CrMo<sub>2</sub>O<sub>8</sub> [P-3m1] by rev-vdW-DF2 → DOS within ~0.4 eV of E<sub>F</sub> 0.295 states/eV per atom, spin polarization near the Fermi level 99.58 %, max. atomic spin moment m<sub>s</sub> 1.797 μB
Ti<sub>7</sub>Ni<sub>6</sub> [R-3m], +0.75% (0001) biaxial strain by BEEF-vdW → DOS within ~0.4 eV of E<sub>F</sub> 1.271 states/eV per atom